formula, space group, system, theory, remark, result
TiB2, P6/mmm, "interstitial fluorine diffusion, in the fastest direction, within the (001) plane, under 1 bar each of HF and H2, as if the solution stayed dilute and no compound formed", PBEsol + harmonic transition-state theory on rescaled r2SCAN geometries and vibrations, not checked against measurements, log10 permeability in atoms/(m·s) at 100 °C -88.1; log10 permeability in atoms/(m·s) at 400 °C -41.0; log10 permeability in atoms/(m·s) at 800 °C -19.0
a Ga dangling bond (backed by two As and one O) near the interface of Al2O3 on cation-terminated In0.5Ga0.5As(001), -, "0.5 Å into the In0.5Ga0.5As from interface 1, the upper cation-terminated (001) face of In0.5Ga0.5As against Al2O3, total charge 0, reaction: among the atoms of Ga• + HCl, a step that breaks As-In, In-O, O-Al and Cl-H and forms In-O, In-Cl, Ga-H and Al-O", HISS, one path at one site in one model; the reactants have a lower arrangement; not checked against measurements, energy change from the isolated neutral dangling bond and gaseous HCl to the initial state 0.18 eV
baddeleyite-type HfO2, -, "Si_Hf–N_i pair, charge +2, spin 1/2, about C1 symmetry, nucleus: N with 2 O at 1.30 to 1.32 Å and 1 Si at 1.78 Å, part of the defect and with the most spin", HSE06, -, isotropic part of the nitrogen-14 hyperfine tensor 40.2 MHz; ¹⁴N anisotropic hyperfine constant b (A∥ = a + 2b) 37.2 MHz; e²Qq/h (¹⁴N) 4.81 MHz; asymmetry parameter η 0.56; integrated spin magnetization in the atom's Voronoi volume 0.586 electrons; integrated s spin density inside the atomic PAW sphere 0.022 electrons
RuSi, Pm-3m, "Cu migration by the vacancy mechanism, on Ru's site, paired with a vacancy of Ru", PBEsol on r2SCAN geometries, not checked against measurements, "Eb(solute–vacancy), with Eb > 0 for attraction 0.09 eV"
F-43m AlP with [Se_P] = 1.5×10²¹ cm⁻³ (6.25% of P sites), -, "periodic array of neutral dopants, at the undoped r2SCAN lattice, no spin-orbit coupling", HSE06 on r2SCAN geometries, not checked against measurements, εF − εc for rigid undoped-host bands at matched electron concentration 0.534 eV; N(EF) of the undoped host with rigid bands filled to the same electron concentration 5.2e+21 per eV per cm³
"initially bare AlN(10-10), after adsorbing 6.5 F per nm²", -, 0.93 nm² cell, r2SCAN+rVV10, "a rebuilt layer, which a real surface needn't reach", valence band maximum of the slab's upper half relative to vacuum -7.26 eV; E_LUMO − E_vac for the upper half of the slab -4.61 eV
Sn on Ga's site with added H near the interface of amorphous SiO2 on β-Ga2O3(-201), -, 2.6 Å into the β-Ga2O3 from interface 1, HSE06, one site in one model; not checked against measurements, passivation reaction energy (negative if exothermic) exchanging atoms with H2 molecules (Fermi level at mid-gap of β-Ga2O3) -0.69 eV
a-InGaZnO (In:Ga:Zn = 4:1:1), -, "In atom (bonded to 6 O; 3.57 Å from the defect) at an O vacancy holding one H (charge +1; as H on metal; the missing O was bonded to 2 In, 1 Ga and 1 Zn; nearest metals Ga at 1.6 Å, Zn at 2.1 Å, In at 2.4 Å, In at 2.5 Å and Ga at 3.2 Å)", LAK on r2SCAN geometries, "such values missed their lab check, which had only other elements; a learned potential made the glass", C_Q (e²qQ/h) of ¹¹⁵In -161 MHz